{"compound": "BaAuZn3", "space_group": "I4mm", "method": "r2SCAN", "bulk resistivity times mean free path along the axis where the product is largest [×10⁻¹⁶ Ω m²]": 24.5}